Task: estimate the DD-r2SCAN result for a Ni-on-Ga substitution in GaAs (gallium(III) arsenide) (energetically preferred configuration in each charge state).
Answer: min eig(P$_{ij}$), elastic dipole tensor, q = -1, E$_{F}$ − E$_{VBM}$ = 0 (positive for expansion) -3.7 eV, middle eigenvalue of the elastic dipole tensor, charge state -1, E$_{F}$ at the valence band maximum (positive for lattice expansion) -3.7 eV and largest eigenvalue of the defect force-dipole tensor at charge -1, with the Fermi level at the valence band edge (positive when the defect expands the lattice) 0.8 eV

Q: What does DD-r2SCAN give for the Ga self-interstitial complexed with a C-on-O substitution in monoclinic gallia (energetically preferred configuration in each charge state) (remark: not checked against measurements)?
A: The min eig(P$_{ij}$), elastic dipole tensor, q = +3, E$_{F}$ − E$_{VBM}$ = 0 (positive for expansion) is 17.4 eV, the middle eigenvalue of the elastic dipole tensor, charge state +3, E$_{F}$ at the valence band maximum (positive for lattice expansion) is 26.0 eV and the largest eigenvalue of the defect force-dipole tensor at charge +3, with the Fermi level at the valence band edge (positive when the defect expands the lattice) is 30.1 eV.

Task: estimate the HSE06 hybrid DFT result for a Mg-on-Si substitution complexed with a Mg-on-Si substitution in 4H-silicon carbide in P6$_{3}$mc, No. 186 (energetically preferred configuration in each charge state) (remark: the spin is unsure; not checked against measurements).
Answer: algebraically smallest eigenvalue of P$_{ij}$, the elastic dipole tensor, in the 0 charge state (positive if the crystal expands) 17.3 eV, intermediate principal elastic dipole component, charge 0 (sign convention: positive = expansive) 22.4 eV and largest principal value of the elastic dipole tensor in charge state 0 (positive for lattice expansion) 25.9 eV

Task: estimate the DD-r2SCAN result for Au on Si's site next to S on Si's site in diamond cubic Si in Fd-3m (in its lowest form at each charge) (remark: the spin is unsure).
Answer: min eig(P$_{ij}$), elastic dipole tensor, q = +1, E$_{F}$ − E$_{VBM}$ = 0 (positive for expansion) -0.8 eV, middle eigenvalue of the elastic dipole tensor, charge state +1, E$_{F}$ at the valence band maximum (positive for lattice expansion) -0.8 eV and largest eigenvalue of the defect force-dipole tensor at charge +1, with the Fermi level at the valence band edge (positive when the defect expands the lattice) 7.6 eV

Task: estimate the DD-r2SCAN result for H in an interstitial position complexed with a Zn-on-Ga substitution in GaP (gallium(III) phosphide) (energetically preferred configuration in each charge state) (remark: the pair may not be bound; not checked against measurements).
Answer: min eig(P$_{ij}$), elastic dipole tensor, q = -2, E$_{F}$ − E$_{VBM}$ = 0 (positive for expansion) 0.4 eV, middle eigenvalue of the elastic dipole tensor, charge state -2, E$_{F}$ at the valence band maximum (positive for lattice expansion) 2.3 eV and largest eigenvalue of the defect force-dipole tensor at charge -2, with the Fermi level at the valence band edge (positive when the defect expands the lattice) 2.5 eV

Q: What does r2SCAN meta-GGA give for Ba on Hf's site next to W on Hf's site in monoclinic HfO2 in P21/c (in its lowest form at each charge) (remark: the supercell may bias an open shell's anisotropy; not checked against measurements)?
A: The min eig(P$_{ij}$), elastic dipole tensor, q = -1, E$_{F}$ − E$_{VBM}$ = 0 (positive for expansion) is 16.5 eV, the middle eigenvalue of the elastic dipole tensor, charge state -1, E$_{F}$ at the valence band maximum (positive for lattice expansion) is 23.0 eV and the largest eigenvalue of the defect force-dipole tensor at charge -1, with the Fermi level at the valence band edge (positive when the defect expands the lattice) is 40.8 eV.

Q: What does r2SCAN meta-GGA give for a missing O atom complexed with a B-on-Si substitution in sinoite (disilicon dinitride oxide) (energetically preferred configuration in each charge state) (remark: not checked against measurements)?
A: The min eig(P$_{ij}$), elastic dipole tensor, q = +1, E$_{F}$ − E$_{VBM}$ = 0 (positive for expansion) is -6.1 eV, the middle eigenvalue of the elastic dipole tensor, charge state +1, E$_{F}$ at the valence band maximum (positive for lattice expansion) is -3.7 eV and the largest eigenvalue of the defect force-dipole tensor at charge +1, with the Fermi level at the valence band edge (positive when the defect expands the lattice) is -0.4 eV.